Computed values

formula & space group & functional & bulk modulus [GPa] \\
\hline
Pb3Si4Ge & Pm, #6 & DFT-PBEsol & 52 \\
PtNb2Si2 & Immm, #71 & DFT-PBEsol & 221 \\
In2CuPS2 & I-4m2, #119 & PET-OMat-S (machine-learned potential) & 62 \\
PdPtSn2 & Pmn21 & DFT-HSE06 & 117 \\
V2ScYO8 & I-4m2, #119 & SG4 & 144 \\
In4PAsSb2 & Cm, #8 & DFT-PBEsol & 50 \\
Y3PdGa2 & P4/mmm & DFT-PBEsol & 79 \\
Nb6C3N & R3 & MACE-MPA-0 (machine-learned potential) & 268 \\
BeNaRb2F6 & Fm-3m, #225 & PET-MAD-S 1.6 (machine-learned potential) & 48 \\
Nb2InLuO8 & Cm, #8 & SevenNet-l3i5 (machine-learned potential) & 141 \\
SrZnO2 & R-3m & DFT (LDA) & 76 \\
Na2In2TeSe3 & C2 & DFT-PBEsol & 22 \\
Ga2MgSe2Te2 & P1, #1 & DFT-PBEsol & 31 \\
InAgGeTeS3 & P1, #1 & DFT-PBEsol & 32 \\
ZrAuZn & I4mm & DFT-r2SCAN & 128 \\
Cu2Pt5Pd & I4/mmm, #139 & EAM (force field) & 235 \\